Simulation summary

At the PBEsol level, MgLu2HfO6 (R3) shows a cell volume per atom of 12.3 Å³ per atom.
According to HSE06, In3As2Sb (Immm) (+3% equibiaxial strain in (001)) has a DOS within ~0.2 eV of E_F of 0.508 states/eV per atom, an elastic strain energy of 10.99 meV atom⁻¹ and an average of the two in-plane principal stresses (tension taken as positive) of 2.139 GPa.